Calculations on Nb14PtSn [Cmmm, No. 65] with r2SCAN yield a DOS at EF with SOC of 0.91 per eV per atom.